DFT results

HSE06 run on C vacancy with added 2 H near the interface of nitrided SiO2 on the polar faces of 4H-SiC, 3.8 Å into the 4H-SiC from interface 1, the Si face, (0001), of 4H-SiC against nitrided SiO2 (remark: one site in one model; shallow levels aren't counted) finished: stable charge with the Fermi level at the VBM of 4H-SiC = 2 e, stable charge with the Fermi level at the CBM of 4H-SiC = -2 e